Computed values

formula	system	method	remark	result
initially bare 4H-SiC(11-20), after adsorbing 29.8 O per nm²	reaction H2O(g) → O(surface) + H2(g), 1.07 nm² cell	r²SCAN+rVV10	this method missed its lab check on metals; a rebuilt layer, which a real surface needn't reach	integral reaction energy at this coverage, averaged from zero coverage -1.02 eV
clean Mo(211) surface after uptake of 8.3 S atoms/nm²	reaction S(g) → S(surface), 0.97 nm² supercell	RPBE//r²SCAN+rVV10	r2SCAN+rVV10 missed its lab check; a rebuilt layer, which a real surface needn't reach; r2SCAN+rVV10's magnetism here may be an artefact	integral reaction energy at this coverage, averaged from zero coverage -5.14 eV
initially bare α-quartz SiO2(0001), closed by siloxane bridges, after replacing 4.9 O per nm² by S	reaction O(surface) + 1/2 S2(g) → S(surface) + 1/2 O2(g), 1.44 nm² supercell	rev-vdW-DF2//r²SCAN+rVV10	not checked against measurements	integral reaction energy at this coverage, averaged from zero coverage 2.82 eV
initially bare Ir(100), after adsorbing 10.2 O per nm²	reaction O(g) → O(surface), 1.18 nm² cell	rev-vdW-DF2//r²SCAN+rVV10	r2SCAN+rVV10 missed its lab check; a rebuilt layer, which a real surface needn't reach	integral reaction energy at this coverage, averaged from zero coverage -4.90 eV
Cl-for-OH exchanged Si(111) (7.8 per nm²) starting from one OH on every top Si	reaction OH(surface) + 1/2 Cl2(g) → Cl(surface) + 1/2 O2(g) + 1/2 H2(g), 1.15 nm² supercell	rev-vdW-DF2//r²SCAN+rVV10	r2SCAN+rVV10 missed its lab check on metals	integral reaction energy at this coverage, averaged from zero coverage 1.41 eV
clean Ag(111) surface after uptake of 27.8 F atoms/nm²	reaction HF(g) → F(surface) + 1/2 H2(g), 0.86 nm² supercell	r²SCAN+rVV10	this method missed its lab check; a rebuilt layer, which a real surface needn't reach	integral reaction energy at this coverage, averaged from zero coverage 0.28 eV
β-Si3N4(10-10) carrying NH2 at 4.5 per nm² and NH at 4.5 per nm², with 3.0 NH2 per nm² converted to Cl	reaction NH2(surface) + 1/2 Cl2(g) → Cl(surface) + 1/2 N2(g) + H2(g), 1.32 nm² supercell	HSE06//r²SCAN+rVV10	not checked against measurements	integral reaction energy at this coverage, averaged from zero coverage -0.10 eV
GaN (0001) face bearing NH3 on one in four first-layer Ga atoms and NH2 on all the others, once it has adsorbed 3.8 HF/nm²	reaction HF(g) → HF(surface, split or whole), 1.05 nm² supercell	RPA@PBEsol//r²SCAN+rVV10	not checked against measurements; the polar slab has an unscreened field	integral reaction energy at this coverage, averaged from zero coverage -1.33 eV
rearranged form of bare C54-TiSi2(001), after adsorbing 0.6 S per nm²	reaction H2S(g) → S(surface) + H2(g), 1.57 nm² cell	r²SCAN+rVV10	not checked against measurements; a rebuilt layer, which a real surface needn't reach	integral reaction energy at this coverage, averaged from zero coverage -2.19 eV
clean Rh(111) surface after uptake of 24.1 F atoms/nm²	reaction F(g) → F(surface), 0.75 nm² supercell	r²SCAN+rVV10	this method missed its lab check; a rebuilt layer, which a real surface needn't reach; r2SCAN+rVV10's magnetism here may be an artefact	integral reaction energy at this coverage, averaged from zero coverage -3.23 eV
SrO-terminated, hydroxylated and reconstructed tetragonal SrTiO3(001) surface with two-Sr-bridging OH and lattice OH, after exchanging 1.7 OH per nm² for F	reaction OH(surface) + HF(g) → F(surface) + H2O(g), 1.21 nm² supercell	HSE06//r²SCAN+rVV10	not checked against measurements	integral reaction energy at this coverage, averaged from zero coverage -0.81 eV; ΔEr averaged over the coverage interval starting at 0.8 nm⁻² and ending at this coverage -0.80 eV
initially bare NiSi(010), in the setting Pnma, whose b is the shortest axis, after adsorbing 0.9 S per nm²	reaction H2S(g) → S(surface) + H2(g), 1.13 nm² cell	RPBE//r²SCAN+rVV10	not checked against measurements; a rebuilt layer, which a real surface needn't reach; the starting surface has a lower form	integral reaction energy at this coverage, averaged from zero coverage -1.16 eV